* K11LiMn4O16 [No. 121]: r2SCAN+U shifted to the HSE06 gap E_onset (direct absorption, α = 1/μm) 3.82 eV, theoretical absorption edge offset above Eg 0.03 eV, E_onset (direct absorption, α = 10/μm) 3.83 eV, direct-transition absorption coefficient α(589 nm) 0.00 per μm, ideal solar cell efficiency for a 0.5 μm thick absorber with direct absorption only 0.2 %
* NaSrAsO4 [No. 62]: r2SCAN shifted to the HSE06 gap E_onset (direct absorption, α = 1/μm) 6.04 eV, theoretical absorption edge offset above Eg 0.46 eV, E_onset (direct absorption, α = 10/μm) 6.62 eV, direct-transition absorption coefficient α(589 nm) 0.00 per μm, ideal solar cell efficiency for a 0.5 μm thick absorber with direct absorption only 0.0 %
* C6H7NO3 [No. 11]: r2SCAN+rVV10 shifted to the HSE06 gap E_onset (direct absorption, α = 1/μm) 4.45 eV, theoretical absorption edge offset above Eg 0.22 eV, E_onset (direct absorption, α = 10/μm) 4.94 eV, direct-transition absorption coefficient α(589 nm) 0.00 per μm, ideal solar cell efficiency for a 0.5 μm thick absorber with direct absorption only 0.0 %
* ScRhF6 [No. 148]: r2SCAN shifted to the HSE06 gap E_onset (direct absorption, α = 1/μm) 4.39 eV, theoretical absorption edge offset above Eg 0.07 eV, E_onset (direct absorption, α = 10/μm) 6.79 eV, direct-transition absorption coefficient α(589 nm) 0.00 per μm, ideal solar cell efficiency for a 0.5 μm thick absorber with direct absorption only 0.0 %
* Rb2ZnSi2O6 [No. 20]: r2SCAN shifted to the HSE06 gap E_onset (direct absorption, α = 1/μm) 6.01 eV, theoretical absorption edge offset above Eg 0.12 eV, E_onset (direct absorption, α = 10/μm) 7.41 eV, direct-transition absorption coefficient α(589 nm) 0.00 per μm, ideal solar cell efficiency for a 0.5 μm thick absorber with direct absorption only 0.0 %
* Tl2Cd(CO3)2 [No. 166]: r2SCAN+rVV10 shifted to the HSE06 gap E_onset (direct absorption, α = 1/μm) 5.39 eV, theoretical absorption edge offset above Eg 0.89 eV, E_onset (direct absorption, α = 10/μm) 5.43 eV, direct-transition absorption coefficient α(589 nm) 0.00 per μm, ideal solar cell efficiency for a 0.5 μm thick absorber with direct absorption only 0.0 %
* MnGeCl4 [C2/m]: r2SCAN+U+rVV10 shifted to the HSE06 gap E_onset (direct absorption, α = 1/μm) 4.49 eV, theoretical absorption edge offset above Eg 0.45 eV, E_onset (direct absorption, α = 10/μm) 4.60 eV, direct-transition absorption coefficient α(589 nm) 0.00 per μm, ideal solar cell efficiency for a 0.5 μm thick absorber with direct absorption only 0.0 %
* TlCrH2Cl8 [P-1]: r2SCAN+U+rVV10 shifted to the HSE06 gap E_onset (direct absorption, α = 1/μm) 3.49 eV, theoretical absorption edge offset above Eg 0.21 eV, E_onset (direct absorption, α = 10/μm) 3.88 eV, direct-transition absorption coefficient α(589 nm) 0.00 per μm, ideal solar cell efficiency for a 0.5 μm thick absorber with direct absorption only 1.4 %
* SrY2PtO6 [No. 14]: r2SCAN shifted to the HSE06 gap E_onset (direct absorption, α = 1/μm) 4.03 eV, theoretical absorption edge offset above Eg 0.21 eV, E_onset (direct absorption, α = 10/μm) 4.30 eV, direct-transition absorption coefficient α(589 nm) 0.00 per μm, ideal solar cell efficiency for a 0.5 μm thick absorber with direct absorption only 0.0 %
* RbK2Pb2F7 [C2/m]: r2SCAN shifted to the HSE06 gap with spin–orbit coupling E_onset (direct absorption, α = 1/μm) 4.83 eV, theoretical absorption edge offset above Eg 0.15 eV, E_onset (direct absorption, α = 10/μm) 4.90 eV, direct-transition absorption coefficient α(589 nm) 0.00 per μm, ideal solar cell efficiency for a 0.5 μm thick absorber with direct absorption only 0.0 %
* C12H12Cl2CoN2 [No. 2]: r2SCAN+rVV10 shifted to the HSE06 gap E_onset (direct absorption, α = 1/μm) 4.12 eV, theoretical absorption edge offset above Eg 0.01 eV, E_onset (direct absorption, α = 10/μm) 4.61 eV, direct-transition absorption coefficient α(589 nm) 0.00 per μm, ideal solar cell efficiency for a 0.5 μm thick absorber with direct absorption only 0.0 %
* TlAuH2Cl8 [P-1]: r2SCAN+rVV10 shifted to the HSE06 gap E_onset (direct absorption, α = 1/μm) 3.13 eV, theoretical absorption edge offset above Eg 0.26 eV, E_onset (direct absorption, α = 10/μm) 3.52 eV, direct-transition absorption coefficient α(589 nm) 0.00 per μm, ideal solar cell efficiency for a 0.5 μm thick absorber with direct absorption only 3.4 %
* RbHo(SeO4)2 [P-3]: r2SCAN shifted to the HSE06 gap (remark: 4f levels left out) E_onset (direct absorption, α = 1/μm) 6.74 eV, theoretical absorption edge offset above Eg 0.58 eV, E_onset (direct absorption, α = 10/μm) 7.14 eV, direct-transition absorption coefficient α(589 nm) 0.00 per μm, ideal solar cell efficiency for a 0.5 μm thick absorber with direct absorption only 0.0 %
* LiIn(CN2)2 [No. 60]: r2SCAN shifted to the HSE06 gap E_onset (direct absorption, α = 1/μm) 4.55 eV, theoretical absorption edge offset above Eg 0.30 eV, E_onset (direct absorption, α = 10/μm) 5.09 eV, direct-transition absorption coefficient α(589 nm) 0.00 per μm, ideal solar cell efficiency for a 0.5 μm thick absorber with direct absorption only 0.0 %
* Nd4Si2O7S3 [No. 141]: r2SCAN shifted to the HSE06 gap (remark: 4f levels left out) E_onset (direct absorption, α = 1/μm) 3.89 eV, theoretical absorption edge offset above Eg 0.28 eV, E_onset (direct absorption, α = 10/μm) 4.31 eV, direct-transition absorption coefficient α(589 nm) 0.00 per μm, ideal solar cell efficiency for a 0.5 μm thick absorber with direct absorption only 0.2 %
* LiNi(SO4)F [P-1]: r2SCAN+U shifted to the HSE06 gap E_onset (direct absorption, α = 1/μm) 5.93 eV, theoretical absorption edge offset above Eg 0.07 eV, E_onset (direct absorption, α = 10/μm) 6.32 eV, direct-transition absorption coefficient α(589 nm) 0.00 per μm, ideal solar cell efficiency for a 0.5 μm thick absorber with direct absorption only 0.0 %
* C15H11Br2N3Zn [No. 15]: r2SCAN+rVV10 shifted to the HSE06 gap E_onset (direct absorption, α = 1/μm) 3.69 eV, theoretical absorption edge offset above Eg 0.07 eV, E_onset (direct absorption, α = 10/μm) 3.93 eV, direct-transition absorption coefficient α(589 nm) 0.00 per μm, ideal solar cell efficiency for a 0.5 μm thick absorber with direct absorption only 0.6 %
* YCl3 (yttrium chloride) [No. 163]: r2SCAN+rVV10 shifted to the HSE06 gap E_onset (direct absorption, α = 1/μm) 6.28 eV, theoretical absorption edge offset above Eg 0.24 eV, E_onset (direct absorption, α = 10/μm) 6.42 eV, direct-transition absorption coefficient α(589 nm) 0.00 per μm, ideal solar cell efficiency for a 0.5 μm thick absorber with direct absorption only 0.0 %
* Hg2SiO4 [Fddd]: r2SCAN+rVV10 shifted to the HSE06 gap E_onset (direct absorption, α = 1/μm) 3.64 eV, theoretical absorption edge offset above Eg 0.73 eV, E_onset (direct absorption, α = 10/μm) 4.85 eV, direct-transition absorption coefficient α(589 nm) 0.00 per μm, ideal solar cell efficiency for a 0.5 μm thick absorber with direct absorption only 0.8 %
* Rb2Y2NpS6 [No. 12]: r2SCAN+rVV10 shifted to the HSE06 gap E_onset (direct absorption, α = 1/μm) 3.23 eV, theoretical absorption edge offset above Eg 0.18 eV, E_onset (direct absorption, α = 10/μm) 4.03 eV, direct-transition absorption coefficient α(589 nm) 0.00 per μm, ideal solar cell efficiency for a 0.5 μm thick absorber with direct absorption only 1.6 %
* Cs4PbMg3F12 [No. 166]: r2SCAN shifted to the HSE06 gap E_onset (direct absorption, α = 1/μm) 7.15 eV, theoretical absorption edge offset above Eg 0.42 eV, E_onset (direct absorption, α = 10/μm) 7.24 eV, direct-transition absorption coefficient α(589 nm) 0.00 per μm, ideal solar cell efficiency for a 0.5 μm thick absorber with direct absorption only 0.0 %
* RbHoMgCl6 [No. 163]: r2SCAN+rVV10 shifted to the HSE06 gap (remark: 4f levels left out) E_onset (direct absorption, α = 1/μm) 6.93 eV, theoretical absorption edge offset above Eg 0.05 eV, E_onset (direct absorption, α = 10/μm) 7.02 eV, direct-transition absorption coefficient α(589 nm) 0.00 per μm, ideal solar cell efficiency for a 0.5 μm thick absorber with direct absorption only 0.0 %
* C20H22N8Pd [No. 2]: r2SCAN+rVV10 shifted to the HSE06 gap E_onset (direct absorption, α = 1/μm) 3.20 eV, theoretical absorption edge offset above Eg 0.04 eV, E_onset (direct absorption, α = 10/μm) 3.45 eV, direct-transition absorption coefficient α(589 nm) 0.00 per μm, ideal solar cell efficiency for a 0.5 μm thick absorber with direct absorption only 2.7 %
* C12H8Br2O2S [No. 15]: r2SCAN+rVV10 shifted to the HSE06 gap E_onset (direct absorption, α = 1/μm) 4.36 eV, theoretical absorption edge offset above Eg 0.04 eV, E_onset (direct absorption, α = 10/μm) 4.39 eV, direct-transition absorption coefficient α(589 nm) 0.00 per μm, ideal solar cell efficiency for a 0.5 μm thick absorber with direct absorption only 0.0 %